## RuAl(110)/MgF₂(101) (rutile type)
r2SCAN+rVV10 results
interface distance d_int: 2.15 Å

## Ir(111)/PdSi(011) (MnP type)
r2SCAN+rVV10 results
interface distance d_int: 1.74 Å

## CuZn(110)/BaO-terminated BaSnO₃(001) (cubic perovskite type)
r2SCAN+rVV10 results
interface distance d_int: 2.81 Å

## Au(111)/HfSiO₄(100) (zircon type)
r2SCAN+rVV10 results
interface distance d_int: 2.23 Å

## Cr(110) on B-ended Mo2B(001) (CuAl2 structure)
r2SCAN+rVV10 results
interface distance d_int: 1.51 Å

## Mg(0001)/Sc₂Si₂O₇(110) (thortveitite type)
r2SCAN+rVV10 results
interface distance d_int: 2.17 Å

## Cu₃Au(111)/ZnO(101̄0) (wurtzite type)
r2SCAN+rVV10 results
interface distance d_int: 2.11 Å

## Pd(111)/ZnF₂(110) (rutile type)
r2SCAN+rVV10 results
interface distance d_int: 1.92 Å

## Cu₃Au(111)/Ti-terminated CaTiO₃(010) (orthorhombic perovskite type)
r2SCAN+rVV10 results
interface distance d_int: 2.09 Å

## Ni(001)/BaO-terminated BaZrO₃(001) (cubic perovskite type)
r2SCAN+rVV10 results
interface distance d_int: 2.36 Å

## Zn(0001) on InTaO4(010) (wolframite structure)
r2SCAN+rVV10 results
interface distance d_int: 2.27 Å

## Ti(0001) on Ga2O3(100) (β-gallia structure)
r2SCAN+rVV10 results
remark: the interface didn't stay intact
interface distance d_int: 0.78 Å

## Ru(0001)/Si-terminated W₅Si₃(110) (W5Si3 type)
r2SCAN+rVV10 results
interface distance d_int: 1.66 Å

## Cr(110)/TiSi(210) (FeB type)
r2SCAN+rVV10 results
interface distance d_int: 1.84 Å

## Os(0001) on ZnGa2O4(001) (spinel structure)
r2SCAN+rVV10 results
interface distance d_int: 1.94 Å

## Ni(111) on SrO(110) (rock salt structure)
r2SCAN+rVV10 results
interface distance d_int: 2.35 Å